Simulation summary

compound	space group	system	theory	remark	result
FeCo₄ (001) surface	Immm, orthorhombic	18.9 Å thick layer	vdW-DF-cx	doubtful: it includes the strain energy of another functional's geometry	surface formation energy 3.22 J/m²
W4S3Se4Te	P3m1	Bi substituting for Se (site 3 of 4), 1 in 12	rev-vdW-DF2	doubtful: the moment doesn't fit the electron count, so bands are partly filled on this k-mesh	total spin magnetic moment of the cell 0.625 μ_B; maximum local spin moment 0.100 μ_B
MgHfN₂	I4̄2d, tetragonal	-	HSE06@PBE	-	calculated lowest direct bandgap 3.835 eV
Ge₂SbAsTe₅	P3m1, trigonal	neutral Te-site vacancy (next to 3 As), 36-atom supercell, referenced to the pure elements	LDA	doubtful: it includes the strain energy of another functional's geometry	E_f 1.58 eV
Sc3Al2N5	Immm	-	PBE	without LO-TO splitting	ω_max(Γ) 720 1/cm
CaSeO₄	I4₁/a, tetragonal	neutral Ca-site vacancy, 24 atoms/cell	r2SCAN	-	total spin magnetic moment of the cell 2 μ_B; maximum local spin moment 0.285 μ_B
PbSiGe₂ (010) surface	Pmn2₁, orthorhombic	8.5 Å thick layer	PBE	-	work function φ 3.95 eV
LuAu₃Al₇	R3̄c, rhombohedral	Cd dopant on an Au site, on 1 of 12 sublattice sites	r²SCAN+D3(BJ)-ATM	-	mean density of states in a window of roughly ±0.4 eV centred on EF 0.150 states/eV per atom
1T-HfS₂	P3̄m1, trigonal	-	optB88-vdW	-	mean atomic volume 22.3 Å^3/atom
Sc2InN3	Immm	(001) surface, 4.8 Å film	MACE-MPA-0 (machine-learned potential)	-	surface formation energy 2.89 J/m²
Pb₃S₂Se (112̄0) surface	P3̄m1, trigonal	6.3 Å thick layer	PBEsol	-	work function φ 4.25 eV
beta-Si3N4	P63/m	(0001) surface, 4.4 Å film	PBE	-	⟨dNN⟩ 1.675 Å; film thickness measured between the outermost atomic centers 3.612 Å; shortest interatomic distance d_min 1.616 Å
β-AlGaO₃ (100) surface	-	20.9 Å thick layer	PBE	-	E_vac − E_CBM 4.17 eV
ordered Hf₀.₅Ti₀.₅S₂ (010) surface	Pc, monoclinic	6.2 Å thick layer	r2SCAN	-	VBM depth below vacuum 6.90 eV
MgO	Fm3̄m, cubic	neutral O-site vacancy, 54-atom supercell, Mg-rich conditions	r2SCAN	-	E_f 1.46 eV
4H-Ge (0001) surface	P6₃/mmc, hexagonal	20.0 Å thick hydrogen-passivated film	LDA	-	γ (relative to bulk and molecular H₂) 0.148 J/m²